First-principles data

Ba2O6RuSn (P4/mmm, No. 123) by DFT (LDA) (remark: doubtful) → magnetic moment 0.00 μB/atom
Mo2Se8TaV, freestanding sheet by DFT-r2SCAN → magnetic moment 0.16 μB/atom
Fe3Co2Mn (P4/mmm) by DFT (LDA) → magnetic moment 1.98 μB/atom
MnO2Zn (P3m1, No. 156) by TPSS (remark: not the ground state) → magnetic moment 1.24 μB/atom